Mg2PbSe2SnTe2 (space group P3m1, no. 156), -3% biaxial strain in (0001), no Poisson relaxation by hybrid DFT (HSE06) => nearest-neighbor distance averaged over all atoms 2.723 Å, shortest Mg nearest-neighbour distance 2.531 Å, longest Mg–X distance (X = first-shell neighbor) 2.873 Å
quaternary Heusler CoFeGaMn (space group F-43m, no. 216), biaxially strained by -0.75% in the (001) plane by OFR2 => average DOS within approximately ±0.2 eV of the Fermi level 1.251 states/eV per atom, mean magnitude of the group velocity on the Fermi surface 1.634 10⁵ m/s, degree of spin polarisation around EF -29.06 %, largest local spin magnetic moment μ_spin 2.554 μ_B
InGa2 intermetallic (space group I4/mmm, no. 139) by DFT-PBEsol (remark: doubtful) => average DOS within approximately ±0.2 eV of the Fermi level 0.366 states/eV per atom, mean magnitude of the group velocity on the Fermi surface 12.67 10⁵ m/s
1T-SiTe2, uniaxial strain ε = -2.4% along [1-100] by r2SCAN+D3(BJ) => mean atomic volume 27.6 Å³ per atom
chromium iridium telluride (CrIr2Te4) (space group C2/m, no. 12) by WC => average DOS within approximately ±0.2 eV of the Fermi level 0.497 states/eV per atom, degree of spin polarisation around EF 35.57 %, largest local spin magnetic moment μ_spin 3.009 μ_B
Ti2ZrMoSe8 (space group P2/m) by DFT (LDA) (remark: doubtful: it includes the strain energy of another functional's geometry) => formation energy -0.99 eV per atom
magnesium cadmium sulfide (Mg2Cd3S5) (space group I-4m2, no. 119) by DFT (r2SCAN) => bulk modulus B0 60 GPa
C14H10B2Cl4O4 (space group P-1, no. 2) by r2SCAN+D3(BJ) => formation energy -0.53 eV per atom
S6SeTa2TeZr2 (space group Cm, no. 8) by DFT (r2SCAN) => formation energy -1.35 eV per atom
platinum silicide (Pt3Si) (space group Pm-3m, no. 221) by DFT (r2SCAN) => formation energy -0.31 eV per atom [expt.: Pt3Si (phase not stated): formation enthalpy = -211 kJ/mol (298 K)]
MnFe3Co (space group I4mm) by MEAM (force field) (remark: without LO-TO splitting) => highest-frequency Γ mode without LO–TO splitting 281 1/cm
yttrium hafnium oxide (Y2HfO5) (space group Cmcm, no. 63), biaxially strained by +1.2% in the (001) plane by DFT (r2SCAN) => longest Hf–X distance (X = first-shell neighbor) 2.161 Å, out-of-plane strain ε⊥ for the (001) orientation -0.791 %